Computed values

Crystal & Space group & System & Functional & Remark & Result \\
\hline
V_O filled by two H in amorphous In-Ga-Zn-O, In:Ga:Zn = 5:1:6 & - & site average & DFT-r2SCAN & a learned potential made the glass; not checked against measurements; the RPA puts such levels lower in energy; some of its traps are shallow in r2SCAN, and may ionise in a larger cell & trap depth E$_{c}$ − E$_{t}$ (2+/0) -0.94 eV; energy of the conduction band minimum relative to the (+2/0) transition level, after any downhill hop at each charge -0.89 eV \\
isolated Cu adatom on 1 ML pseudomorphic Ir/Cu(111) & - & - & RPBE & not checked against measurements; probably depends on the cell's size; the added element's arrangement is assumed & lowest hopping diffusion barrier 0.110 eV \\
COOH* decomposition to CO* + OH* on an Ni-terminated δ-Ni$_{2}$Si(100) slab with axes labelled so that b < a < c & - & - & harmonic transition-state theory on rev-vdW-DF2 & this method missed its lab check on barriers & lg(k$_{fwd}$/s⁻¹) at 200 °C 11.7; lg(k$_{fwd}$/s⁻¹) at 300 °C 12.1; lg(k$_{fwd}$/s⁻¹) at 400 °C 12.4; log10(k$_{rev}$/s⁻¹) at 300 °C, per site at unit coverages 2.3 \\
reaction H$_{2}$O(a) → OH(a) + H(a) on PtSi(011), Si termination, b < a < c axis convention & - & - & harmonic transition-state theory on RPBE//rev-vdW-DF2 & - & lg(k$_{fwd}$/s⁻¹) at 200 °C 9.8; lg(k$_{fwd}$/s⁻¹) at 300 °C 10.2; lg(k$_{fwd}$/s⁻¹) at 400 °C 10.5; log10(k$_{rev}$/s⁻¹) at 300 °C, per site at unit coverages -4.8; log10 γ at 300 °C, γ = reaction probability per gas-surface collision -4.3 \\
zinc-blende silicon carbide & - & Ru$_{Si}$, most favourable atomic arrangement for each defect charge & DFT-r2SCAN & not checked against measurements & relaxation volume in charge state +1 with the Fermi level at the valence band maximum 4.6 Å3; V$_{rel}$ (q = +1, E$_{F}$ = CBM) 4.2 Å3; minimum dE_f/dε over defect orientations for biaxial tensile strain in the (001) plane, q = +1, E$_{F}$ at the VBM -98 meV/%; (dE_f/dε_∥)_max over orientations, (001) biaxial strain, tension positive, q = +1, E$_{F}$ = E$_{VBM}$ -71 meV/%; strain derivative of the defect formation energy for uniaxial stress along [110] (tensile strain positive), charge state +1, E$_{F}$ at the VBM, minimum over defect orientations -52 meV/%; strain coefficient of the formation energy (tension positive) for uniaxial loading along [110] with free lateral relaxation, most positive over orientations, charge +1, Fermi level at E$_{V}$ -38 meV/% \\
TiAl$_{3}$ (titanium trialuminide) & I4/mmm & H diffusing interstitially & RPBE on rescaled r2SCAN geometries & not checked against measurements & activation barrier for 3D migration neglecting zero-point vibrational energy 0.89 eV; ZPE-corrected 3D migration barrier (ZPE from r2SCAN) 0.88 eV \\
the reaction SiI3OC(CH3)(CHC(CH3)(O))* → acac* + SiI3* on Co/Si-terminated CoSi(100) & - & acac: acetylacetonate & RPBE//rev-vdW-DF2 & not checked against measurements; a lower, chelated state may have been missed & energy of reaction with all species adsorbed separately -1.33 eV \\
conversion of H$_{2}$O$_{2}$ and GeH$_{2}$(GeH$_{3}$)$_{2}$ to GeH(OOH)(GeH$_{3}$)$_{2}$ and H$_{2}$ in an aqueous medium & - & un-ionized molecules at 1 M in pure water, without explicit solvation & ωB97M-V/SMD//B3LYP-D4 & checked against only a few measurements & Δ$_{r}$G(25 °C) 10.5 kJ/mol; electronic energy difference ΔE$_{el}$ (products minus reactants) 11.8 kJ/mol \\